Computed values

compound; system; functional; remark; segregation energy relative to a substitutional site in bulk NiAl (negative = favorable segregation) [eV]
Mn substituting for Al at the Σ5 (310)[001] symmetric tilt grain boundary in CsCl-type NiAl; substituting on the most compressed Al site, one solute atom per 0.78 nm²; DFT-r2SCAN; not checked against measurements; 0.09